First-principles data

Within r2SCAN+U, alpha-PbCl2-type manganese(II) fluoride is found to have a largest site-resolved magnetic moment of 4.32 Bohr magnetons, a μ_0M_s of 0.00 T and a ferromagnetic stabilization energy relative to the lowest competing magnetic order of -11 meV per magnetic atom. In experiments on MnF2 (rutile, P42/mnm), the ordered moment is 5 μB (for Mn).

Ba3SrTi2Re2O12 [Pn-3m] was studied in DFT (r2SCAN), where its largest site-resolved magnetic moment equals 1.16 Bohr magnetons, its μ_0M_s equals 0.00 T and its ferromagnetic stabilization energy relative to the lowest competing magnetic order equals -187 meV per magnetic atom.

SrNbWO6 [P4mm, no. 99] was studied in DFT (r2SCAN) (remark: the magnetic order is undecided), where its largest site-resolved magnetic moment equals 0.17 Bohr magnetons, its μ_0M_s equals 0.00 T, its magnitude of the spin polarization at the Fermi level equals 0.00 % and its ferromagnetic stabilization energy relative to the lowest competing magnetic order equals -7 meV per magnetic atom.

Within r2SCAN+U, Ni2NbO5 [Cc, no. 9] is found to have a largest site-resolved magnetic moment of 1.61 Bohr magnetons, a μ_0M_s of 0.42 T and a ferromagnetic stabilization energy relative to the lowest competing magnetic order of 4 meV per magnetic atom.

Within DFT (r2SCAN), MgMn4Ge3 [P4mm] is found to have a largest site-resolved magnetic moment of 4.05 Bohr magnetons, a μ_0M_s of 0.00 T, a magnitude of the spin polarization at the Fermi level of 4 % and a ferromagnetic stabilization energy relative to the lowest competing magnetic order of -64 meV per magnetic atom.

AgMnVSe4 [Imma, no. 74] was studied in r2SCAN+rVV10, where its largest site-resolved magnetic moment equals 3.66 Bohr magnetons, its μ_0M_s equals 0.39 T, its magnitude of the spin polarization at the Fermi level equals 88 % and its ferromagnetic stabilization energy relative to the lowest competing magnetic order equals 49 meV per magnetic atom.

Within r2SCAN+rVV10, CrFe3As3 [C2/m, no. 12] (remark: the magnetic order is undecided) is found to have a largest site-resolved magnetic moment of 3.10 Bohr magnetons, a μ_0M_s of 0.95 T, a magnitude of the spin polarization at the Fermi level of 10 % and a ferromagnetic stabilization energy relative to the lowest competing magnetic order of -7 meV per magnetic atom.

Na2CaLaV4O10F2 [Pm, no. 6] was studied in DFT (r2SCAN), where its largest site-resolved magnetic moment equals 0.93 Bohr magnetons, its μ_0M_s equals 0.00 T, its magnitude of the spin polarization at the Fermi level equals 0.00 % and its ferromagnetic stabilization energy relative to the lowest competing magnetic order equals -39 meV per magnetic atom.